First-principles data

[r2SCAN+rVV10] VHf₃S₈ (C2/m): number of 5d electrons per hafnium atom in filled states = 2.6, number of 3d electrons per vanadium atom in filled states = 3.6, centre of gravity of the occupied V 3d states with respect to the Fermi energy = -2.45 eV, number of 3p electrons per sulfur atom in filled states = 4.5, centre of gravity of the occupied S 3p states with respect to the Fermi energy = -2.67 eV
[r2SCAN+rVV10] RbTl2F3 (Pmc21): number of 4p electrons per rubidium atom in filled states = 5.9, centre of gravity of the occupied Rb 4p states with respect to the top of the valence band = -8.86 eV, number of 6s electrons per thallium atom in filled states = 1.7, centre of gravity of the occupied Tl 6s states with respect to the top of the valence band = -2.91 eV, number of 6p electrons per thallium atom in filled states = 0.7, centre of gravity of the occupied Tl 6p states with respect to the top of the valence band = -2.98 eV
[r2SCAN+rVV10] Sr6Sn2ON (Fm-3m): number of 2p electrons per nitrogen atom in filled states = 4.9, centre of gravity of the occupied N 2p states with respect to the Fermi energy = -1.00 eV
[DFT (r2SCAN)] RhHf (Pnma): number of 5d electrons per hafnium atom in filled states = 2.8, centre of gravity of the occupied Hf 5d states with respect to the Fermi energy = -2.79 eV, number of 4d electrons per rhodium atom in filled states = 8.3, centre of gravity of the occupied Rh 4d states with respect to the Fermi energy = -3.07 eV
[DFT (r2SCAN)] ScP₂O₇ (P2₁): number of 3d electrons per scandium atom in filled states = 1.1, centre of gravity of the occupied Sc 3d states with respect to the top of the valence band = -3.48 eV, number of 3p electrons per phosphorus atom in filled states = 1.0, centre of gravity of the occupied P 3p states with respect to the top of the valence band = -5.07 eV, number of 2p electrons per oxygen atom in filled states = 4.9, centre of gravity of the occupied O 2p states with respect to the top of the valence band = -2.76 eV
[r2SCAN+rVV10] C₁₆H₁₉BrO₂S (P1̄): number of 2p electrons per carbon atom in filled states = 2.8, centre of gravity of the occupied C 2p states with respect to the top of the valence band = -4.87 eV, number of 1s electrons per hydrogen atom in filled states = 0.7, centre of gravity of the occupied H 1s states with respect to the top of the valence band = -5.09 eV, number of 2p electrons per oxygen atom in filled states = 4.5, centre of gravity of the occupied O 2p states with respect to the top of the valence band = -3.96 eV
[r2SCAN+rVV10] C₁₂H₁₈N₂O₃S (P1̄): number of 2p electrons per carbon atom in filled states = 2.9, centre of gravity of the occupied C 2p states with respect to the top of the valence band = -4.23 eV, number of 1s electrons per hydrogen atom in filled states = 0.7, centre of gravity of the occupied H 1s states with respect to the top of the valence band = -4.98 eV, number of 2p electrons per oxygen atom in filled states = 4.8, centre of gravity of the occupied O 2p states with respect to the top of the valence band = -2.98 eV
[DFT (r2SCAN)] AlNi₁₂Ge₃ (P4/mmm): number of 3d electrons per nickel atom in filled states = 8.9, centre of gravity of the occupied Ni 3d states with respect to the Fermi energy = -2.03 eV, number of 3p electrons per aluminum atom in filled states = 2.4, centre of gravity of the occupied Al 3p states with respect to the Fermi energy = -4.36 eV, number of 4s electrons per germanium atom in filled states = 1.5, centre of gravity of the occupied Ge 4s states with respect to the Fermi energy = -9.77 eV